(0001) surface of β-Si₃N₄ with NH₂ and NH coverages of 6.0 and 6.0 nm⁻², C atom (in a molecule with no bond to the surface; bonded to 3 H and C; one of 6 alike) of intact adsorbed SiH2(NHtBu)2, surface concentration Γ = 0.67 nm⁻² by r2SCAN ΔSCF on r2SCAN+rVV10 geometries (remark: not checked against measurements) → core-level C 1s binding-energy shift (relative to C bonded to 3 H and C in gaseous SiH2(NHtBu)2) -1.19 eV, initial-state part of the C 1s shift (relative to C bonded to 3 H and C in gaseous SiH2(NHtBu)2) -0.35 eV, final-state (screening) part of the C 1s shift (relative to C bonded to 3 H and C in gaseous SiH2(NHtBu)2) -0.84 eV
amorphous Ga-Zn mixed oxide with a molar Ga-to-Zn ratio of 1:5, O atom (of a hydroxyl; neighbours Zn at 2.01 Å (which has 4 O), Zn at 2.03 Å (4 O), Zn at 2.07 Å (4 O); H at 0.968 Å; 0.97 Å from the defect) at interstitial H (charge +1; as a hydroxyl; nearest metals Zn at 2.3 Å, Zn at 2.5 Å, Zn at 2.5 Å, Zn at 2.6 Å and Zn at 2.7 Å) by r²SCAN (remark: not checked against measurements; a learned potential made the glass; without the cell's charged background, about 0.2 eV higher per unit of positive charge; with the core hole its sign may differ) → initial-state contribution to the O 1s binding energy shift from the average over O atoms in the defect-free film 1.09 eV, initial-state O 1s core-level shift (CLS) from the same atom's binding energy in the pristine structure 1.35 eV
amorphous In-Ga-Zn oxide (In:Ga:Zn = 3:1:1), Ga atom (bonded to 4 O at 1.82 to 1.89 Å) (the higher in coupling of 2 such), defect-free, quenched sample 8 by LAK on r2SCAN geometries (remark: such values missed their lab check; a learned potential made the glass) → ⁷¹Ga NMR quadrupolar coupling parameter C_Q 14.7 MHz
diamond cubic Si [Fd-3m], B on Si's site next to interstitial Fe, net spin 4 μB at charge +1 and 3 μB at charge 0 by DD-r2SCAN → generalised configuration coordinate offset ΔQ between the +1 and 0 charge states 1.20 amu^½ Å, maximum displacement of any atom between the q = +1 and q = 0 geometries 0.10 angstrom
4H-SiC with SiO₂ films on its polar faces, O atom (bonded to 2 Si at 1.59 to 1.60 Å with an angle of 133°; 3.0 Å from the defect's centre; 1.8 Å into the amorphous SiO2 from the interface at the C face (000-1) of 4H-SiC) at a C dangling bond (backed by three Si) with added F (charge 0; 0.2 Å into the 4H-SiC from the interface at the C face (000-1) of 4H-SiC) in a stack by HSE06 ΔSCF (remark: atoms' shifts narrowly missed their lab check; one small model of the interface) → O 1s core-level shift relative to the same atom in the defect-free structure -0.21 eV
an N dangling bond (backed by two Si) with added F near the interface of Si2N2O on Si(001), 3.2 Å into the amorphous Si2N2O from interface 2 by r²SCAN (remark: one site in one model; the site was built around H, so may be tight; a lower structure may be missing; not checked against measurements) → F detachment energy to a free atom (electron chemical potential at the Si valence band top, positive if bound) 2.64 eV, dissociation energy to release a free F atom with the Fermi level at midgap of Si (positive if bound) 2.26 eV, binding energy relative to an isolated F atom with the Fermi level at the Si conduction band minimum (positive = bound) 1.88 eV
niobium disilicide [P6₂22], Os_Si by RPBE on r2SCAN geometries (remark: not checked against measurements) → dissolution energy of Os with elemental bulk Os and Si as reference states 2.17 eV
amorphous In-Ga-Zn oxide (In:Ga:Zn = 1:2:1), Ga atom (bonded to 4 O at 1.86 to 1.88 Å), defect-free, quenched sample 7 by r2SCAN with semicore states (remark: such values missed their lab check; a learned potential made the glass) → ⁷¹Ga NMR quadrupolar coupling parameter C_Q 14.5 MHz
alpha-Al2O3 [R-3c], Sc on Al's site, charge -1, spin 1/2, about C1 symmetry by PBEsol on HSE06 geometries → total spin population on the Al atoms 0.16 electrons, total spin population on the O atoms 0.35 electrons, total spin population on the Sc atoms 0.49 electrons
gas-phase ligand transfer Ru(CH₂CHCH₂)₂(1,5-cod) + AlCl₃ → Ru(CH₂CHCH₂)(1,5-cod)Cl + Al(CH₂CHCH₂)Cl₂, cod: 1,5-cyclooctadiene by r2SCAN-D4//ωB97X-D3(BJ) (remark: not checked against measurements) → ΔHr(T = 298 K) 117.7 kJ/mol
amorphous phase of In-Ga-Zn-O with 1:1:2 cation stoichiometry, Zn atom (neighbours O at 1.83, 1.90 and 1.92 Å; nearest metal Zn at 2.84 Å; 2.75 Å from the defect) at an O vacancy (charge +2; the missing O was bonded to 2 In and 2 Zn; nearest metals Zn at 1.8 Å, In at 2.3 Å, In at 2.3 Å, Zn at 2.8 Å and Ga at 3.3 Å) by r²SCAN (remark: such values missed their lab check; a learned potential made the glass) → ⁶⁷Zn NMR quadrupolar coupling parameter C_Q 56.2 MHz, ηQ 0.43
amorphous In-Ga mixed oxide with a molar In-to-Ga ratio of 2:1, O atom (of a hydroxyl; neighbours In at 2.11 Å (which has 6 O), In at 2.14 Å (6 O), In at 2.35 Å (6 O); H at 0.975 Å; 0.97 Å from the defect) at interstitial H (charge -1; as a hydroxyl; nearest metals In at 2.4 Å, In at 2.5 Å, In at 2.5 Å, In at 2.6 Å and Ga at 3.0 Å) by HSE06 on r2SCAN geometries (remark: such values missed their lab check; a learned potential made the glass; metals trap two of the electrons, and in HSE06 such forms are almost never as stable as charge +1; includes a lasting rearrangement of the glass) → oxygen-17 quadrupolar coupling C_Q -5.24 MHz, ηQ 0.35
Hf_Zn substitutional defect at the 180° DW on (21-30) in wz-ZnO, stepped IDB* (a kink each 2½ cells), propagating through movement of those kinks, net defect charge +2, one defect in each 89 Å² of wall by r2SCAN on r2SCAN+rVV10 geometries (remark: not checked against measurements; uncorrected for its images' field, which can attract the wall) → domain-wall step barrier through the defect, easier direction 0.099 eV, Ea for the wall step through the defect, harder direction 0.101 eV, Ea for domain-wall motion past the defect (overall, easy direction) 0.776 eV, largest overall uphill energy for the domain wall to get past the defect, harder of the two directions 0.776 eV
hydroxylated monoclinic HfO₂(-111) slab carrying 2.3 terminal OH groups, 2.3 bridging OH groups and 2.3 H₂O molecules per square nanometer of surface, C atom (in C12H33HfN4; bonded to 3 H and N; C-N 1.47 Å) of reacted Hf(NEtMe)4 (turned into C12H33HfN4 (with H from the slab, on Hf and O)), surface concentration Γ = 0.76 nm⁻² by r2SCAN ΔSCF on r2SCAN+rVV10 geometries (remark: not checked against measurements; other products may be lower) → core-level C 1s binding-energy shift relative to C bonded to 3 H and N in gaseous Hf(NEtMe)4, a mean over 4 such atoms -0.02 eV, initial-state part of the C 1s shift relative to C bonded to 3 H and N in gaseous Hf(NEtMe)4, a mean over 4 such atoms 0.75 eV, final-state part of the C 1s binding-energy shift vs. the mean of 4 C atoms bonded to 3 H and N in gas-phase Hf(NEtMe)4 -0.77 eV
CH₃/Si-covered δ-Ni₂Si(100) (b < a < c, Ni-terminated, 13.4 Si/nm²), in-plane cell area 1.05 nm² by rev-vdW-DF2 (remark: the surface itself rearranges) → nearest-neighbour C_ads–Si_surf distance 1.89 angstrom, C–H bond distance in the adsorbate 1.10 angstrom
cadmium sulfide [F-43m], under (111)[1-10] shear, all other stress components relaxed by r²SCAN (remark: this method missed its lab check) → ideal shear strength (ISS) taken as the first peak in true stress 2.29 GPa, ideal-strength-to-shear-modulus ratio 0.193